First-principles data

Q: What does AM05 give for MnFe₃Ta₂ [No. 166] (remark: doubtful: it includes the strain energy of another functional's geometry)?
A: The formation energy is -0.22 eV per atom.

Q: What does DFT-r2SCAN give for InPO₄ [No. 216]?
A: The formation energy is -2.05 eV per atom.

Task: estimate the BLYP result for GaKH₂ [No. 63] (remark: doubtful: it includes the strain energy of another functional's geometry).
Answer: formation energy -0.34 eV per atom

Task: estimate the DFT-HSE06 result for CdMgSe₂ [No. 26] (remark: doubtful: it includes the strain energy of another functional's geometry).
Answer: formation energy -1.09 eV per atom

Q: What does DFT-PBEsol give for RuCu5 [Cmmm]?
A: The formation energy is 0.20 eV per atom.

Q: What does revTPSS give for V₂Sr₃O₈ [No. 166]?
A: The formation energy is -2.82 eV per atom.

Q: What does DFT (LDA) give for PdMgO₃ [No. 182] (remark: doubtful: it includes the strain energy of another functional's geometry)?
A: The formation energy is -1.49 eV per atom.

Task: estimate the PET-OMat-S (machine-learned potential) result for Ti6Mo3WAl2 [I4mm].
Answer: formation energy -0.20 eV per atom

Task: estimate the r2SCAN+rVV10 result for PdPtMn₂ [No. 123] (remark: not the ground state; doubtful: it includes the strain energy of another functional's geometry).
Answer: formation energy -0.59 eV per atom

Q: What does r2SCAN+D3(BJ) give for Au2SiSe3 [Cmc21]?
A: The formation energy is -0.21 eV per atom.

Task: estimate the DFT (LDA) result for MgNaAs [No. 129] (remark: doubtful: it includes the strain energy of another functional's geometry).
Answer: formation energy -0.64 eV per atom

Q: What does DFT-r2SCAN give for Rh₂LaB₂C [No. 139]?
A: The formation energy is -0.68 eV per atom.

Q: What does DFT (LDA) give for Ge₅C₃ [No. 160] (remark: doubtful: it includes the strain energy of another functional's geometry)?
A: The formation energy is 0.52 eV per atom.

Task: estimate the r2SCAN+D3(BJ) result for Sr2As2O2Te3 [C2/m] (remark: doubtful: it includes the strain energy of another functional's geometry).
Answer: formation energy -1.45 eV per atom

Q: What does mBEEF give for Pt₂TaS₃TeSe₂ [No. 8] (remark: doubtful: it includes the strain energy of another functional's geometry)?
A: The formation energy is -0.49 eV per atom.

Task: estimate the optPBE-vdW result for YCuP [P-6m2].
Answer: formation energy -1.03 eV per atom